First-principles data

HSE06 predicts that GaSrSiH (space group P3m1, trigonal) has a wavenumber of the lowest-lying optical phonon at the Brillouin zone centre (negative if imaginary) of 126.0 cm-1.
r²SCAN+rVV10 predicts that ordered Sn₀.₇₅Si₀.₇₅Ge₀.₅C (space group P3m1, trigonal) (2 GPa) has a unit-cell parameter a of 3.338 Å, a lattice parameter c of 20.34 Å, a crystal density of 5.361 g cm⁻³, a mean nearest-neighbour distance of 2.056 Å, a smallest first-neighbour distance of tin of 2.078 Å and a maximum distance from Sn to its first-shell neighbors of 2.252 Å.
RPA@r²SCAN predicts that BiIn (space group Fm3̄m, cubic) has a ΔE_f of 0.05 eV per atom.
PBEsol gives AuW (space group Pm3̄m, cubic) (remark: without LO-TO splitting) a highest-frequency Γ mode without LO–TO splitting of 99 cm-1.